DFT results

| compound | symmetry | system | functional | remark | formation energy at the VBM for charge state 0 [eV] | formation energy at the VBM for charge state -1 [eV] |
|---|---|---|---|---|---|---|
| alpha-beryllium chloride | Ibam, orthorhombic | Li substitutional on Be (Li$_{Be}$), in the growth that favours it most | r2SCAN+rVV10 with HSE06 band edges | further charges may be stable | 1.44 | 4.11 |